r2SCAN predicts that substitutional Sn on Mo sites at the (112)[1-10] symmetric tilt grain boundary of C11b-MoSi₂ (most stable solute configuration, Γ = 1/0.82 atoms/nm²) has a closest Sn-Si separation at the solute atom of 2.68 Å, a closest Sn-Mo separation at the solute atom of 3.38 Å and a Voronoi volume of the Sn solute of 18.1 Å3.